With GGA-PBEsol, we obtain for the point defect Ta$_{W}$ in TiWCS (P$\bar{6}$m2) (sublattice concentration 1/8) a unit cell dimension a of 3.175 Å, a lattice constant c of 11.35 Å, a mean dopant–neighbour distance over the 3 closest atoms of 2.177 Å and a change in average atomic volume of 0.375 %.
With rVV10, we obtain for PtOS (P3m1) a B$_0$ of 80 GPa.